Simulation summary

crystal	symmetry	case	method	remark	result
pristine C54-TiSi₂(001)	-	reaction MoCl5 → MoCl4* + Cl* at a full inhibitor layer of (dimethylamino)trimethylsilane (bound by SiMe3(NMe2) → SiC3H9* + C2H6N*; 1.3 per nm²), in-plane cell area 1.57 nm²	rev-vdW-DF2//r2SCAN+rVV10	not checked against measurements; from a constrained structure, not a true saddle; the slab has a lower form	ETS relative to the separated reactants -5.01 eV; activation barrier from the adsorbed state 1.42 eV; ETS(inhibited) − ETS(uninhibited), each at its best site 1.80 eV
α-cristobalite SiO₂(101) surface with a single-silanol density of 4.9 nm⁻²	-	reaction O-MoCl4* + BH3 → O-MoHCl3* + BH2Cl (ligand swap with a co-reactant; following O-H* + MoCl5 → O-MoCl4* + HCl; the grafted Mo is bonded to one O of the surface), in-plane supercell area 1.63 nm²	r2SCAN+rVV10	not checked against measurements	E_ads before reaction (negative = bound) -1.03 eV; reaction energy after desorption of the gaseous product, relative to the separated reactants -0.02 eV; energy of reaction from isolated reactants to adsorbed products, before any product desorbs -0.80 eV; E_des (product) 0.78 eV
native copper oxide modeled as Cu₂O(100) with 5.6 bridging OH nm⁻²	-	reaction Ru(chd)(CO)3 → C9H7O3Ru* + H* (by C-H scission; Ru(chd)(CO)3 = tricarbonyl(1,3-cyclohexadiene)ruthenium), supercell area 1.43 nm², p_gas = 10 Pa	transition-state theory on HSE06-D3(BJ)//r2SCAN+rVV10	r2SCAN+rVV10 missed its lab check on sticking probabilities; a lower path may exist; with estimated vibrations	common logarithm of the forward reaction rate coefficient (per second, from the adsorbed state) at 250 °C -8.2
the aqueous oxidation of the Ge-Si bond of Ge(SiH3)(OH)2-SiH3 (a cluster model of SiGe) by H2O2 with F⁻	-	3 further explicit waters, etchant at 1 mol/L, its parts already together, multistep oxidation	ωB97M-V/SMD//B3LYP-D4	this method missed its lab check; no saddle was found, so a constrained structure stands in for it	ΔE_elec of TS1 (Si-F formation) vs. separated reactants -9.6 kJ mol⁻¹
gas-phase dissociative electron attachment e⁻ + Si(NEt2)(OMe)3 → Si(OMe)3 + NEt2⁻	-	-	ωB97M-V//ωB97X-D3(BJ)	not checked against measurements	0 K thermochemical threshold energy 3.77 eV
solid Co2(C8H12O)(CO)6 (C8H12O has SMILES C#CC1(O)CCCCC1)	-	molecular solid, P1̄, 4 f.u. per primitive cell	r2SCAN-D4//rev-vdW-DF2	the same calculation in rev-vdW-DF2 missed its lab check on differences between like compounds	magnitude of the static lattice energy (vibrations neglected) 108.1 kJ mol⁻¹; molar enthalpy of sublimation at T = 298 K, taken as the electronic sublimation energy minus 2RT 103.1 kJ mol⁻¹; dispersion component (D4) of the static energy of sublimation 68.5 kJ mol⁻¹
the gas-phase ion-pair formation e⁻ + AlMeCl → AlCl⁺ + CH3⁻ + e⁻	-	-	CCSD(T)//ωB97X-D3(BJ)	not checked against measurements	0 K thermochemical threshold energy 10.61 eV
dimerized Si(100) slab (2×1 reconstruction, one terminal H per dimer atom)	-	band of the umbrella of CH3 bonded to Si (3 modes per cell) at the reacting site after the step Si-H* + SiMe3(NMe2) → Si-SiMe3* + HNMe2, 1.2 nm² per periodic cell	PBEsol	the product may have lower forms	intensity-weighted band centre (harmonic) 1199 1/cm
aqueous conversion of [Cr(OH)(H2O)4]⁺ (square pyramidal, quintet) to [Cr(OH)(H2O)3]⁺ (square planar, quintet)	-	water in the balanced reaction taken as liquid	LC-ωPBE-D3(BJ)/SMD//B3LYP-D4 with no outer waters	not checked against measurements	Gibbs energy change under standard-state conditions at 25 °C 1.9 kJ mol⁻¹
an isolated pair of neutral Ba and Hg atoms	-	lowest electronic state found, relative to the separate atoms	scalar-relativistic r2SCAN	not checked against measurements	pair potential V(r) at r = 1.5 Å 46.58 eV; pair potential V(r) at r = 1.6 Å 32.11 eV; pair potential V(r) at r = 1.8 Å 15.68 eV; pair potential V(r) at r = 2 Å 7.889 eV; pair potential V(r) at r = 2.2 Å 4.063 eV; pair potential V(r) at r = 2.4 Å 2.109 eV
gas-phase DEA reaction SiH(OH) + e⁻ → Si(OH)⁻ + H	-	-	ωB97M-V//ωB97X-D3(BJ)	not checked against measurements	0 K thermochemical threshold energy 2.86 eV
CH₃N_ads → CH₂N_ads + H_ads step on the Ru/Si-terminated surface of CsCl-type RuSi(110)	-	-	optB88-vdW//rev-vdW-DF2	not checked against measurements	ΔE_rxn (species adsorbed separately) 0.31 eV
(Ca, V)-codoped AlN in the rocksalt structure (33.3% and 16.7% of cation sites, respectively)	-	fully relaxed, single Al₂₄Ca₁₆V₈N₄₈ SQS	r2SCAN+rVV10	-	effective coordination number of Al 4.5; average first-shell bond length of Al 1.991 Å; effective coordination number of V 3.5; average first-shell bond length of V 1.843 Å; effective coordination number of Ca 5.5; average first-shell bond length of Ca 2.375 Å
wurtzite GaN with In on 4.17% of the cation sites	-	stress-free, one quasi-random Ga46In2N48 cell	PBEsol	the same calculation in r2SCAN+rVV10 missed its lab check	high-frequency relative permittivity ε∞ perpendicular to c 5.94; ion-clamped dielectric constant parallel to c 6.14
a-InGaZnO₄ model prepared by cooling at 270 K/ps	-	O atom (bonded to 2 Ga and 2 Zn; 3.79 Å from the defect) at an O vacancy (charge +2; the missing O was bonded to 1 Ga and 2 Zn; nearest metals Ga at 2.0 Å, Ga at 3.0 Å, Zn at 3.0 Å, Zn at 3.0 Å and Ga at 3.1 Å)	HSE06 on r2SCAN geometries	such values missed their lab check; a learned potential made the glass; includes a lasting rearrangement of the glass	NQCC C_Q for ¹⁷O -3.18 MHz
SrZrO₃ perovskite	-	(001) film, -1% epitaxial strain, P21/m structure	r2SCAN+rVV10	not checked against measurements	average bond length dav of Sr 2.652 Å; minimum bond length around Sr 2.485 Å; effective coordination number of Sr 7.7; maximum atomic displacement of Sr relative to its ideal position 0.19 Å; average bond length dav of Zr 2.090 Å; minimum bond length around Zr 2.081 Å
AlN(101̄0) with NH₂ on every surface Al and H on every surface N, one per atom	-	reaction N-AlEt2* + N2H4 → N-AlEt(NHNH2)* + C2H6 (co-reactant's ligand exchange; following N-H* + AlEt3 → N-AlEt2* + C2H6; the grafted Al is bonded to one N and one NH2 of the surface), in-plane supercell area 0.93 nm²	RPBE//r2SCAN+rVV10	r2SCAN+rVV10 missed its lab check on barriers	activation energy from the adsorbed state 0.90 eV; ETS relative to separated reactants 0.91 eV; reverse activation barrier measured from the adsorbed final state 2.16 eV
gaseous Mo(allyl)(CO)2	-	name: (allyl)dicarbonylmolybdenum	binary-encounter-Bethe (BEB) theory on Hartree-Fock orbitals with an ωB97M-V threshold	not checked against measurements; Hartree-Fock's electronic state may differ from DFT's; a ground state's spin is unsure	total electron ionization cross section at 50 eV 17.0 Å²; total electron ionization cross section at 70 eV 18.1 Å²; total electron ionization cross section at 100 eV 17.9 Å²; total electron ionization cross section at 200 eV 14.5 Å²; total electron ionization cross section at 500 eV 8.72 Å²; total electron ionization cross section at 1000 eV 5.34 Å²
OH on monoclinic HfO₂(001) after fluorination to 7.6 bridging F per square nanometre	-	non-dissociative adsorption, θ = 0.95 nm⁻²	HSE06-D3//r2SCAN+rVV10	not checked against measurements; one of several forms of this termination; the surface is metastable, as it has a lower form	adsorption energy, negative when adsorption is favourable -1.11 eV
Pca2₁ HfO₂ with La on 3.12% and Nb on 3.12% of the cation sites	-	fully relaxed, single Hf₃₀LaNbO₆₄ SQS	r2SCAN+rVV10	-	mass density ρ 10.259 g/cm3; effective polar-mode frequency 303 1/cm
one HF molecule on free-standing monolayer 1H-MoS2 with one Mo vacancy	-	-	RPBE-D3(0) on r2SCAN+rVV10 geometries	r2SCAN+rVV10 missed its lab check on the few such cases measured	physisorption energy (negative if bound) -0.260 eV
the reaction CH2C(CH2)NH2* → CH2C(CH2)NH* + H* on Cu(111)	-	-	r2SCAN+rVV10//rev-vdW-DF2	not checked against measurements	ΔE_rxn (species adsorbed separately) 0.45 eV
one additional Al atom in an H-free amorphous SiOC network with 9% C	-	total charge +1, EF halfway between the band edges, sample mean over cells with the metal at each cell's lowest-energy site	HSE06 on r2SCAN geometries	not checked against measurements; the glass is a bond-switching model; the glass settled further in some cells	solution energy relative to a free aluminum atom -3.06 eV
monoclinic (P21/c) ZrO2 with Y on 6.25% of the cation sites and compensating vacancies on 1.56% of the O sites, with the dopants filling adjacent cation planes in turn, normal to the polar phase's b axis	-	stress-free, Zr30Y2O63 cell	r²SCAN	-	average low-frequency dielectric constant at constant strain 19.9; mean optical dielectric constant 4.77; lowest principal low-frequency permittivity at constant strain, electronic plus ionic 16.6; middle principal static relative permittivity at fixed strain 20.9; maximum principal value of the clamped static dielectric tensor (constant strain) 22.2
unimolecular decomposition of CHF=CH to C₂HF + H in the gas phase	-	parent molecule: 2-fluorovinyl radical	CCSD(T)//ωB97X-D3(BJ)	not checked against measurements	BDE at 0 K 2.03 eV
HF-mediated Si–N bond cleavage in the Si(NHSiH₃)₂(NH₂)-NHSiH₃ cluster model of SiN_x in water	-	associative attack at 1 molar etchant, with 3 more water molecules included explicitly	PBE0-D3(BJ)/SMD//B3LYP-D4	this method missed its lab check	G_rel of the product complex (25 °C, reference: infinitely separated reactants) -63.7 kJ mol⁻¹
NH₂⁺ + MoF₄ + 2e⁻ fragmentation channel of gas-phase MoF₄(NH₂) under electron impact	-	-	ωB97M-V//ωB97X-D3(BJ)	not checked against measurements	0 K thermochemical threshold energy 14.04 eV
β-Si₃N₄(0001) bearing 6.0 NH₂ groups and 6.0 NH groups per nm²	-	reaction N-H* + Ta(NMe2)5 → N-Ta(NMe2)4* + HNMe2 (first ligand exchange), in-plane supercell area 1.50 nm²	rev-vdW-DF2//r2SCAN+rVV10	r2SCAN+rVV10 missed its lab check on barriers	activation energy from the adsorbed state 1.62 eV; ETS relative to separated reactants 1.03 eV; reverse activation barrier measured from the adsorbed final state 0.43 eV
wurtzite gallium(III) nitride	P6₃mc	interstitial chromium	r2SCAN with HSE06 band edges	a lower state may be missing; a further charge may be stable	most positive stable charge state 3 e; lowest stable defect charge state 0.00 e
zinc-blende InAs	F-43m	interstitial Ag	r2SCAN+rVV10	-	Bader charge of the Ag atom in charge state +1 0.12 e
gas-phase dissociative ionization e⁻ + AlMe3(SMe2) → AlMe3 + Me2S⁺ + 2 e⁻	-	-	CCSD(T)//ωB97X-D3(BJ)	not checked against measurements	0 K thermochemical threshold energy 9.38 eV
S substituting for one Ni atom 3.4 Å beneath the (100) surface of ferromagnetic Ni	-	-	RPBE on rescaled rev-vdW-DF2 geometries	the same calculation in rev-vdW-DF2 missed its lab check on pure metals	substitutional incorporation energy of S from H₂S gas, with H₂ released and the displaced Ni placed in ferromagnetic solid Ni 0.92 eV; segregation energy E_seg with respect to the same type of site at a depth of 5.2 Å (negative if this site is favoured) 0.02 eV